First-principles data

Formula & Symmetry & Case & Functional & Remark & Result & expt. \\
\hline
trigonal calcium magnesium antimonide (CaMg2Sb2) & P-3m1, no. 164 & biaxially strained by +1% in the (0001) plane & GLLB-SC & - & electron effective mass m* 0.32 mₑ & - \\
orthorhombic La2Ag4ZnIn3 intermetallic & Amm2, no. 38 & applied [100]–[010] shear of +4.5% & r2SCAN & without LO-TO splitting & highest phonon wavenumber at q = 0 (without LO–TO splitting) 218 cm⁻¹ & - \\
tetragonal scandium ruthenium cobalt carbide (ScRuCo2C) & P4/mmm, no. 123 & - & PBEsol & - & C13 125.8 GPa; C33 521.1 GPa; C44 107.7 GPa; maximum site-projected spin moment 0.514 Bohr magnetons; polycrystalline Poisson's ratio ν (Hill average) 0.275; polycrystalline longitudinal sound velocity 7.153 km s⁻¹ & - \\
rhombohedral GaAsO3 & R3m, no. 160 & - & TM & doubtful: the cell isn't fully relaxed & formation enthalpy -1.6 eV atom⁻¹ & - \\
hexagonal lanthanum rhodium arsenide (LaRhAs) & P6_3/mmc, no. 194 & - & TM & - & DOS within ~0.2 eV of E_F 0.977 states/eV per atom & - \\
rhombohedral Cd5ZnS3Se3 & R3, no. 146 & - & r2SCAN & - & formation enthalpy -0.8 eV atom⁻¹ & - \\
Ta2Ge & I4/mcm & - & PBEsol & - & C33 287.3 GPa; C44 119.5 GPa; polycrystalline Poisson's ratio ν (Hill average) 0.306; polycrystalline longitudinal sound velocity 4.859 km s⁻¹; polycrystalline transverse sound velocity 2.569 km s⁻¹; Θ_D (elastic) 335.8 K & - \\
orthorhombic La2CdCu intermetallic & Amm2, no. 38 & - & PBEsol & - & calculated density 7.186 g cm⁻³; mean nearest-neighbour distance 2.980 Å; lattice parameter along the a axis 4.629 Å; lattice parameter b 3.750 Å; lattice parameter c 12.08 Å; average Cd-site bond length (9 nearest neighbors) 3.132 Å & - \\
orthorhombic Sr2Y2AgAuSe2Te4 & Amm2, no. 38 & - & HSE06 & - & calculated density 6.383 g cm⁻³; mean nearest-neighbour distance 2.825 Å; lattice parameter along the a axis 10.86 Å; lattice parameter b 4.367 Å; lattice parameter c 14.55 Å; mean interatomic distance between gold and its 4 nearest neighbouring atoms 2.710 Å & - \\
tetragonal IrCuZnSn intermetallic & I-4m2, no. 119 & - & HSE06 & - & computed E_gap 0.0 eV & - \\
rhombohedral Cd5S2Se3 & R3m, no. 160 & - & Stillinger-Weber (force field) & without LO-TO splitting & highest phonon wavenumber at q = 0 (without LO–TO splitting) 367 cm⁻¹ & - \\
Mo2IrSi3 & P4/mmm & - & BEEF-vdW & - & DOS within ~0.2 eV of E_F 0.637 states/eV per atom & - \\
rhombohedral manganese sulfide (MnS2) & R-3m, no. 166 & - & rev-vdW-DF2+SOC & - & DOS within ~0.4 eV of E_F 0.407 states/eV per atom; maximum site-projected spin moment 2.854 Bohr magnetons; maximum absolute local orbital moment 0.002 Bohr magnetons & MnS2 (Pa-3): ordered moment = 5 μB (for Mn, 4.2 K) \\
tetragonal BaHgAsH & P4/nmm, no. 129 & - & r2SCAN & - & atomic volume 23 Å³ per atom & - \\
LiLa2CuO2S2 & P-4m2 & -1.6% biaxial strain in the (100) plane & GW (G0W0@HSE06) & - & computed E_gap 3.5 eV & - \\
PdSiS3 & C2/m & -1.5% uniaxial strain along [010] & r²SCAN+rVV10 & - & E_strain 2.164 meV/atom; applied uniaxial stress (σ > 0 for tension) -2.232 GPa & - \\